First-principles data

β-Ga2O3 (C2/m) with Si on 4.17% of the Ga sites (1.6×10²¹ cm⁻³), periodic array of neutral dopants, site beside 4 O, at the undoped r2SCAN lattice, site symmetry m, no spin-orbit coupling by TASK on r²SCAN geometries (remark: the same calculation in HSE06 missed its lab check) => rigid-band optical effective mass of the undoped host along the a axis at the same electron density 0.517 m0, rigid-band electron optical mass along [010] of the dopant-free host at the same carrier concentration 0.482 m0, optical effective mass perpendicular to the ab plane of the undoped host in the rigid-band approximation at the same electron concentration 0.480 m0
amorphous SiO2 with 4.1 OH per nm², reaction O-H* + MoCl5 → O-MoCl4* + HCl at a full inhibitor layer of trimethoxy(phenyl)silane (bound by SiPh(OMe)3 + H* → SiC8H11O2* + CH4O; 2.1 per nm²), less one molecule per cell,, 1.45 nm² cell, gas at 10 Pa by transition-state theory on r²SCAN+rVV10 (remark: not checked against measurements; one patch of a glass that a learned potential made; the reference layer relaxed to a lower form; the slab has a lower form; with estimated vibrations) => log10 of the first-order rate constant for desorption of the gaseous product in s⁻¹ at 400 °C 12.6, log10 of the reaction probability at 400 °C -4.8
the gas-phase reaction ZnMe2(NH2Me) → ZnMe2 + MeNH2 by a collision-limit estimate on ωB97M(2)//PBE0-D3(BJ) (remark: not checked against measurements; at the collision or kT/h limit) => log10 of an upper bound on the high-pressure rate constant in s⁻¹ at 200 °C 13.0
clean c-TaN(100) substrate, distorted, after NbCl₅ adsorption, adsorbed without dissociation, 0.65/nm² by rev-vdW-DF2 (remark: distant slab atoms move, so it may depend on the cell's size; the thin slab distorts; the surface is metastable, as it has a lower form) => min. d(Nb–Ta), adsorbate Nb to surface Ta 2.88 Å
1,3-butadiene adsorbed on bare Cu(111), adsorbed without dissociation, 1.14/nm² by r²SCAN+rVV10 (remark: this method missed its lab check) => binding energy to the surface (negative if bound) -1.12 eV
SiCl₂CH₃* → CH₃* + SiCl₂* step on the Ni-terminated (100) facet of δ-Ni₂Si, indexed with b < a < c by harmonic transition-state theory on rev-vdW-DF2 (remark: this method missed its lab check on barriers) => log10(k_1/s⁻¹), forward step, T = 200 °C 4.1, log10(k_1/s⁻¹), forward step, T = 300 °C 5.5, log10(k_1/s⁻¹), forward step, T = 400 °C 6.6, log10 of the backward rate constant in site⁻¹ s⁻¹ at 300 °C and unit coverages 10.1
Mg-doped monoclinic HfO₂ (P21/c) with Mg on 9.38% of cation sites and charge-compensating vacancies on 4.69% of O sites, σ = 0, single SQS configuration, Hf₂₉Mg₃O₆₁ by r²SCAN+rVV10 => lattice angle β 99.2 °, volume per cation 34.04 Å³
second intermediate in the aqueous cleavage of the Si-N bond of Si(NH2)F2-N(SiH3)2 (a cluster model of silicon nitride) by HF with H3O⁺, 3 further explicit waters, etchant at 1 mol/L, its parts already together, associative path; at this point: adduct by B3LYP-D4/C-PCM => d(Si–N) for the bond to the leaving group 1.786 Å, length of the new Si-O bond 1.965 Å, ∠(new ligand–central atom–leaving group) 177 °
the aqueous equilibrium [Bi(H2O)8]³⁺ + C3H4N2 ⇌ [Bi(C3H4N2)(H2O)7]³⁺ + H2O, ligand, in any protonation state: pyrazole by ωB97M-V/SMD//B3LYP-D4 with 12 explicit outer waters (remark: this method missed its lab check; the method's mean absolute error on like measurements is 1.8 log units) => log10 of the complex formation constant at 25 °C 3.4, standard reaction free energy ΔG° at 25 °C -19.3 kJ/mol
otherwise H-covered Si(001)-2×1 with rebonded SB steps, reaction SnCl4(g) → SnCl3* + Cl* (dissociative adsorption) at two neighbouring rebonded atoms at a step's foot (bare Si and bare Si), 4.73 nm² cell by r²SCAN+rVV10 (remark: not checked against measurements) => reaction energy from separated reactants to product -3.46 eV
hydroxylated m-HfO₂(1̄11) (2.3 terminal OH and 2.3 μ-OH per nm²), gain peak (mostly the O-H stretch of hydrogen-bonded OH bonded to two Hf; the higher in wavenumber of 2 such) in the infrared difference spectrum (after less before, reacting groups only, field normal to the surface, 20 cm-1 line width) of the step O-H* + WF6 → O-WF5* + HF, in-plane cell area of 1.3 nm² by r²SCAN+rVV10 (remark: not checked against measurements; the product may have lower forms) => increase in infrared intensity per cell (equivalent single line of the same height) 81 km/mol
gas-phase DEA reaction MoHCl₃ + e⁻ → MoCl₃⁻ + H by ωB97M-V//ωB97X-D3(BJ) (remark: not checked against measurements) => thermochemical threshold E_th(0 K) -0.16 eV
Zn-doped polar orthorhombic Hf₀.₅Zr₀.₅O₂ (Pca2₁) with Zn on 6.25% of cation sites and charge-compensating vacancies on 3.12% of O sites, zero stress, single Hf₁₅Zr₁₅Zn₂O₆₂ SQS, homogeneous polarization switching via the tetragonal phase by r²SCAN+rVV10 (remark: not checked against measurements) => ferroelectric switching energy barrier 36.3 meV per formula unit, ΔE between final and initial polarization states, E_final − E_initial, with dopants kept on their original sites 6.0 meV per formula unit, ferroelectric polarization P_s along c, half of the total reversal 2P_s 45.5 μC cm⁻²
cubic Mo (molybdenum) in #229, F bound to a monovacancy, F coordinated by 5 Mo by r²SCAN+rVV10 on rescaled r²SCAN geometries (remark: not checked against measurements) => E_b of interstitial F to the vacancy (no ZPE, E_b > 0 for attraction) 3.56 eV, F–vacancy binding energy (relative to interstitial F, positive for attraction, with r2SCAN ZPE correction) 3.60 eV
gaseous Hf(EtCp)(NMe2), name: (dimethylamido)(ethylcyclopentadienyl)hafnium by ωB97M-V//ωB97X-D3(BJ) (remark: spin-contaminated) => ΔE(singlet → triplet) excluding zero-point energy 0.31 eV
gas-phase abstraction Ir(acac)(cod) + OH → Ir(cyclo[CH2CH2CHCHCH2CHCHCH])(acac) + H2O, acac: acetylacetonate, cod: 1,5-cyclooctadiene by r²SCAN-D4//ωB97X-D3(BJ) (remark: the same calculation in ωB97M-V missed its lab check on transition metals' reaction enthalpies) => enthalpy change of the reaction at 298 K -119.0 kJ/mol
cubic W (tungsten) in #229, interstitial carbon atom at the 1/2⟨111⟩ edge dislocation, b = 1/2⟨111⟩, ξ ∥ ⟨112⟩, (110) glide plane, defect repeated periodically every 7.7 Å along the line by DFT-PBEsol => nearest-neighbor distance of C in the bulk 1.94 Å, Lowdin charge of C, bulk -0.69 e
gaseous Mg(NCO), name: (isocyanato)magnesium by ωB97M-V//ωB97X-D3(BJ) (remark: not checked against measurements) => adiabatic electron affinity E_ea 1.69 eV
oxygen vacancy (V_O) in amorphous indium gallium oxide with In:Ga = 2:1, site-averaged, Fermi level at the conduction band minimum (n-type limit), ½O₂ reference by HISS (remark: a learned potential made the glass; not checked against measurements; some of its traps are shallow in r2SCAN, and may ionise in a larger cell) => formation energy in charge state 0 3.98 eV
amorphous oxide of Ga and Zn in the atomic ratio 1:2, Zn atom (bonded to 3 O; to 4 O without the defect; 2.36 Å from the defect) at an O vacancy (charge +2; the missing O was bonded to 1 Ga and 3 Zn; nearest metals Ga at 2.1 Å, Zn at 2.2 Å, Zn at 2.4 Å, Zn at 3.1 Å and Zn at 3.1 Å) by DFT-r2SCAN (remark: such values missed their lab check; a learned potential made the glass) => ⁶⁷Zn quadrupolar coupling constant C_Q 52.5 MHz, asymmetry parameter η of the electric field gradient tensor 0.69
Ge–Ge scission by HF in aqueous media (germanium modeled as the GeF₃–GeH₃ cluster), 3 additional explicit H₂O, etchant at 1 mol L⁻¹, associative reaction path by LC-ωPBE-D3(BJ)/SMD//B3LYP-D4 (remark: this method missed its lab check; ωB97M-V's barriers for Ge and SiGe are far above those from measured etch rates) => Gibbs free energy of activation ΔG‡ at 25 °C for the greatest climb from the reactants or any previously reached minimum 188.3 kJ/mol, lg(k/s⁻¹) per bond from Eyring theory at 25 °C and c(etchant) = 1 mol/L -20.2
rutile TiO2 in P42/mnm, Al on Ti's site, charge 0, spin 1/2, about C1 symmetry, nucleus: O with 3 Ti at 1.90 to 2.02 Å, 2.77 Å from the atom with the most spin, mean of 2 alike by DD-PBE0 on HSE06 geometries => ¹⁷O Fermi contact term -4.34 MHz, ¹⁷O dipolar hyperfine coupling T (A∥ = a_iso + 2T) -4.90 MHz, net spin within the atom's Voronoi cell 0.028 electrons
AlMe3 adsorbed on GaN(0001), with OH on three in four of the top Ga atoms and H2O on the rest, adsorbed without dissociation, 0.95/nm² by RPA+rSE@PBEsol//r²SCAN+rVV10 (remark: not checked against measurements; the slab has an unscreened polarization field; counts from the monomer, though the vapour can be largely dimers; the surface is metastable, as it has a lower form; at best metastable, as a reacted form is lower in r2SCAN+rVV10) => binding energy to the surface (negative if bound) -1.19 eV
amorphous In-Ga-Zn-O (In:Ga:Zn = 5:1:6), In atom (bonded to 5 O; 3.84 Å from the defect) at an O vacancy (charge +2; the missing O was bonded to 1 In and 3 Zn; nearest metals Zn at 1.8 Å, Zn at 2.4 Å, Zn at 2.5 Å, Zn at 2.9 Å and In at 3.2 Å) by DFT-r2SCAN (remark: not checked against measurements; a learned potential made the glass; without the cell's charged background, about 0.2 eV higher per unit of positive charge; with the core hole its sign may differ) => initial-state ΔBE(In 1s) vs. the In mean in the defect-free film -0.05 eV, initial-state indium 1s core-electron binding energy minus that of the same atom without the defect -0.08 eV